Ba2SO in Pnnm, #58 / PBEsol / energy of mixing ΔE_mix (reference states: BaO and BaS, both in space group P63/mmc): 104.7 meV/atom